Computed values

- Si dangling bond (back-bonded to two Ge and one Si) near the HfO$_2$/SiO$_2$/Si$_{0.75}$Ge$_{0.25}$(001) interface with Si$_{0.75}$Ge$_{0.25}$ strained to Si, 0.6 Å into the Si0.75Ge0.25 from interface 4, the lower (001) face of Si0.75Ge0.25 against SiO2, total charge 0, reaction: Si• + H2 → Si-H + H: LC-ωPBE + transition-state theory with a kT/h prefactor (remark: one path at one site in one model; the released atom ends up bonded, not free; an end point may not be fully relaxed; more than one step, with one saddle converged; the same calculation in HSE06 missed its lab check) log10(k$_f$/s⁻¹) with zero-point energy correction at 125 °C 1.8, log10(k$_f$/s⁻¹) with zero-point energy correction at 400 °C 6.6
- 3C-carborundum in #216, $\mathrm{C_{i}}$, 3C polytype, charge 0, spin 1, about D2d symmetry, nucleus: Si with 4 C at 1.85 to 1.89 Å, 4.37 Å from the atom with the most spin, mean of 8 alike: hybrid DFT (HSE06) spin-up minus spin-down electron count in the atom's Voronoi cell 0.010 electrons, s-orbital spin population in the atom's PAW sphere 0.002 electrons, local p-channel spin population (PAW-sphere projection) 0.004 electrons, d contribution to the site's PAW-sphere spin magnetisation 0.001 electrons
- SiHCl3 adsorbed on Si(100)-(2×1), with one H on each dimer atom, coverage 0.85 per nm², intact: r²SCAN+rVV10 Bader charge on the adsorbate (net, positive for electron loss) -0.02 e, vacuum level shift upon adsorption 0.19 eV
- an N vacancy near the interface of h-BN on monolayer MoS2, 1.8 Å into the h-BN from interface 1, at a site bonded to 3 B: r²SCAN+rVV10 (remark: one site in one model; shallow levels aren't counted) energetically favoured defect charge q throughout the energy gap of single-layer MoS$_2$ 1 e